| compound | system | theory | remark | IAO partial charge on Ti in the ground state [e] |
|---|---|---|---|---|
| amorphous HfO2 on amorphous InGa3Zn2O8 | added Ti atom (bonded to 6 O at 1.79 to 2.22 Å; 2.4 Å into the amorphous InGa3Zn2O8 from the interface) at Ti on Ga's site with added H (charge +2; 2.7 Å into the amorphous InGa3Zn2O8 from the interface) in a stack | hybrid DFT (HSE06) | one small model of the interface; includes a wider rearrangement of the stack | 1.56 |